Calculated properties

Within PBEsol ΔSCF on HSE06 geometries, a Si atom (bonded to 3 Si at 2.34 to 2.40 Å and 1 As at 2.39 Å; bonded to the added As; 1.9 Å into the Si from the interface) at a Si dangling bond (backed by three Si, a model of the Pb1 centre) with As in place of the Si (charge 0; 0.5 Å into the Si from the interface) in a stack of Si(001) with an overlayer of SiO₂ (remark: atoms' shifts narrowly missed their lab check; one small model of the interface; the frozen core made Si's shifts 12% too large in test molecules) is found to have a ΔE_B(Si 2p) referenced to the mean E_B inside the Si without the defect of 0.17 eV, a Si 2p core-level shift in the initial-state approximation, relative to the average for atoms inside the silicon in the absence of the defect of 0.10 eV and a contribution of final-state effects to ΔE_B(Si 2p), measured from the mean E_B inside the Si without the defect of 0.07 eV.